SnSi2CGe2 [P3m1], -1% biaxial strain in the (0001) plane by r2SCAN → strain along the (0001) plane normal 0.340 %